Simulation summary

Within PBEsol, the (100) facet of Ta₃Al₂ (P4/mbm) (10.4 Å film) is found to have a calculated E_g of 0.00 eV.
Within PBEsol, the (001) facet of Pt₆Ni₅Zn (Immm) (11.4 Å film) is found to have a surface energy per unit area of 2.43 J/m^2.
A sheet of ordered W₀.₄Mo₀.₆S₀.₄Se₁.₆ was studied in HISS, where its electron affinity (EA) equals 3.82 eV.
MnSbO₄ (P2/c) was studied in PBEsol, where its DOS near E_F (about ±0.4 eV) equals 0.293 states/eV per atom, its electron spin polarization in an energy window around E_F equals 55.26 %, its VRH shear modulus G equals 57.58 GPa, its Young's modulus E in the Hill approximation equals 155.8 GPa, its frequency of the highest optical mode at Γ in the computed cell equals 625.1 cm^-1 and its maximum local spin moment equals 3.329 Bohr magnetons.
Al substituting for Cd in a sheet of CdI2 (1 in 12) was studied in PBEsol, where its vacuum work function equals 3.88 eV.
The (010) facet of VCr (Cmmm) (6.2 Å film) was studied in r2SCAN, where its DOS near E_F (about ±0.2 eV) equals 1.145 states/eV per atom.
The (112̄0) facet of KIrS₂ (P3̄m1) (14.7 Å film) was studied in HSE06, where its ionization energy equals 3.86 eV.
Within r2SCAN, IrPt₆Ag (P4/mmm) is found to have a DOS near E_F (about ±0.4 eV) of 1.221 states/eV per atom.
The point defect Cu_Pd (site 2 of 4) in PtPd₉Au₂ (P4/mmm) (1 in 18) was studied in r2SCAN, where its DOS near E_F (about ±0.4 eV) equals 1.346 states/eV per atom.
Within HSE06, the point defect As_Al in C38-type manganese aluminum germanide (1 in 8) (remark: doubtful: it includes the strain energy of another functional's geometry) is found to have a ΔE_sub of 0.46 eV.
Pd substituting for Pt (next to 4 Cu and 8 Pt) in WPt6Cu (P4/mmm) (1 in 24) was studied in vdW-DF3-opt2, where its DOS near E_F (about ±0.4 eV) equals 0.730 states/eV per atom.
The point defect Te_P in Y₂Rh₅P₂ (P4/mmm) (1 in 8) was studied in PBEsol (remark: doubtful: two programs disagree under PBEsol), where its ΔE_sub equals 2.23 eV.
The (100) facet of Ca₂GeP₂ (Cmc2₁) (5.7 Å film) was studied in r2SCAN, where its surface energy per unit area equals 0.81 J/m^2.
IrGeP (Pmn2₁) was studied in PBEsol, where its heat of formation equals -0.54 eV atom⁻¹.
Zn₂PbGeAs₄ (C2) was studied in PBEsol, where its lattice parameter a equals 8.179 Å, its unit cell dimension b equals 11.62 Å, its cell parameter along the c axis equals 5.786 Å, its ρ_calc equals 6.060 g/cm3, its nearest-neighbor distance averaged over all atoms equals 2.474 Å and its avg. distance from Pb to its 4 NNs equals 2.694 Å.
Within PBEsol, the (101̄0) facet of NbW₂ (P3̄m1) (15.6 Å film) is found to have a vacuum work function of 4.27 eV.
The (101) surface of Cs3Au2Br (P4/mmm) (8.0 Å film) was studied in LDA (remark: doubtful: it includes the strain energy of another functional's geometry), where its surface energy per unit area equals 0.23 J/m^2.
The point defect v_Nb⁰ (next to 13 Nb and 1 V) in Nb₇V (I4/mmm) (32-atom cell, V-rich) was studied in vdW-DF2 (remark: doubtful: it includes the strain energy of another functional's geometry), where its formation energy equals 1.76 eV.
The point defect V_O⁰ (next to 2 Ti and 1 W) in HfWTi₂O₈ (Cmmm) (24-atom cell) was studied in PBEsol+U, where its DOS near E_F (about ±0.4 eV) equals 0.404 states/eV per atom.
Within LC-ωPBE, ordered AgIn₀.₅Al₀.₅Te₂ (I4̄) is found to have a calculated widest band gap in the vicinity of the Fermi level of 6.426 eV and a calculated energy separation between the highest filled and lowest empty states of 6.426 eV.
gadolinium digermanate (C2/m) was studied in r2SCAN, where its magnetization M equals 1.27 Bohr magnetons per atom.
ordered Cd₀.₆Zn₀.₄Se₀.₈Te₀.₂ (Cm) was studied in HSE06, where its calculated widest band gap in the vicinity of the Fermi level equals 0.727 eV and its calculated energy separation between the highest filled and lowest empty states equals 0.727 eV.
The point defect Bᵢ⁰ in HfCuAl₅ (P4/mmm) (28-atom cell, from the pure elements) was studied in r²SCAN+SOC, where its formation energy equals 1.18 eV.
BaIrSO (P2₁/m) was studied in LDA (remark: doubtful: it includes the strain energy of another functional's geometry), where its heat of formation equals -1.44 eV atom⁻¹.